First-principles data

[DFT (r2SCAN)] orthorhombic Mg5Au2 in #72 (remark: metallic, and in good metals electrons carry most of the heat): B/G ratio = 2.73, longitudinal wave velocity = 3.95 km s⁻¹, shear-wave speed cs = 1.96 km s⁻¹, average acoustic velocity = 2.20 km s⁻¹, Debye temperature = 243 K, κph,min = 0.61 W/m·K
[r2SCAN+rVV10] monoclinic C10H8N6 in #4: B/G ratio = 2.18, longitudinal wave velocity = 4.04 km s⁻¹, shear-wave speed cs = 2.16 km s⁻¹, average acoustic velocity = 2.41 km s⁻¹, Debye temperature = 341 K, κph,min = 1.1 W/m·K
[DFT (r2SCAN)] tetragonal Hf4MnZn3 in #123 (remark: metallic, and in good metals electrons carry most of the heat): B/G ratio = 2.05, longitudinal wave velocity = 4.37 km s⁻¹, shear-wave speed cs = 2.38 km s⁻¹, average acoustic velocity = 2.65 km s⁻¹, Debye temperature = 306 K, κph,min = 0.76 W/m·K
[DFT (r2SCAN)] tetragonal WCr8 in #139 (remark: metallic, and in good metals electrons carry most of the heat): B/G ratio = 1.02, longitudinal wave velocity = 5.85 km s⁻¹, shear-wave speed cs = 3.82 km s⁻¹, average acoustic velocity = 4.19 km s⁻¹, Debye temperature = 527 K, κph,min = 1.3 W/m·K
[r2SCAN+rVV10] orthorhombic CsReBrCl3 in #40: B/G ratio = 2.36, longitudinal wave velocity = 2.46 km s⁻¹, shear-wave speed cs = 1.28 km s⁻¹, average acoustic velocity = 1.43 km s⁻¹, Debye temperature = 138 K, κph,min = 0.29 W/m·K
[DFT (r2SCAN)] Ti2AuSn in P4/mmm (remark: metallic, and in good metals electrons carry most of the heat): B/G ratio = 1.98, longitudinal wave velocity = 4.76 km s⁻¹, shear-wave speed cs = 2.62 km s⁻¹, average acoustic velocity = 2.92 km s⁻¹, Debye temperature = 331 K, κph,min = 0.81 W/m·K
[r2SCAN+rVV10] rhombohedral NaNdSe2 in #166: B/G ratio = 1.54, longitudinal wave velocity = 3.90 km s⁻¹, shear-wave speed cs = 2.30 km s⁻¹, average acoustic velocity = 2.55 km s⁻¹, Debye temperature = 254 K, κph,min = 0.53 W/m·K
[r2SCAN+rVV10] orthorhombic V(CN2)F in #63: B/G ratio = 1.46, longitudinal wave velocity = 5.20 km s⁻¹, shear-wave speed cs = 3.11 km s⁻¹, average acoustic velocity = 3.44 km s⁻¹, Debye temperature = 466 K, κph,min = 1.3 W/m·K
[DFT (r2SCAN)] Gd2CF2 in P-3m1: B/G ratio = 1.76, longitudinal wave velocity = 5.17 km s⁻¹, shear-wave speed cs = 2.94 km s⁻¹, average acoustic velocity = 3.26 km s⁻¹, Debye temperature = 390 K, κph,min = 0.99 W/m·K
[DFT (r2SCAN)] monoclinic Mg2NiSn2 in #12 (remark: metallic, and in good metals electrons carry most of the heat): B/G ratio = 3.96, longitudinal wave velocity = 3.74 km s⁻¹, shear-wave speed cs = 1.62 km s⁻¹, average acoustic velocity = 1.83 km s⁻¹, Debye temperature = 199 K, κph,min = 0.52 W/m·K
[DFT (r2SCAN)] YMg5Pd in Cmcm (remark: metallic, and in good metals electrons carry most of the heat): B/G ratio = 2.25, longitudinal wave velocity = 4.95 km s⁻¹, shear-wave speed cs = 2.61 km s⁻¹, average acoustic velocity = 2.92 km s⁻¹, Debye temperature = 310 K, κph,min = 0.72 W/m·K
[DFT (r2SCAN)] orthorhombic Sr2CaPd2 in #71 (remark: metallic, and in good metals electrons carry most of the heat): B/G ratio = 2.56, longitudinal wave velocity = 3.21 km s⁻¹, shear-wave speed cs = 1.63 km s⁻¹, average acoustic velocity = 1.82 km s⁻¹, Debye temperature = 176 K, κph,min = 0.38 W/m·K
[DFT (r2SCAN)] tetragonal Ca5Pt4Au in #123 (remark: metallic, and in good metals electrons carry most of the heat): B/G ratio = 2.24, longitudinal wave velocity = 3.56 km s⁻¹, shear-wave speed cs = 1.88 km s⁻¹, average acoustic velocity = 2.10 km s⁻¹, Debye temperature = 226 K, κph,min = 0.53 W/m·K
[r2SCAN+rVV10] monoclinic PdSe6Cl2 in #14: B/G ratio = 2.65, longitudinal wave velocity = 2.65 km s⁻¹, shear-wave speed cs = 1.33 km s⁻¹, average acoustic velocity = 1.49 km s⁻¹, Debye temperature = 150 K, κph,min = 0.34 W/m·K
[DFT (r2SCAN)] KNaTiO3 in C2/c: B/G ratio = 2.20, longitudinal wave velocity = 5.92 km s⁻¹, shear-wave speed cs = 3.15 km s⁻¹, average acoustic velocity = 3.52 km s⁻¹, Debye temperature = 433 K, κph,min = 1.2 W/m·K
[DFT (r2SCAN)] hexagonal Hf3ZnC2 in #194 (remark: metallic, and in good metals electrons carry most of the heat): B/G ratio = 1.49, longitudinal wave velocity = 5.05 km s⁻¹, shear-wave speed cs = 3.00 km s⁻¹, average acoustic velocity = 3.33 km s⁻¹, Debye temperature = 401 K, κph,min = 1.0 W/m·K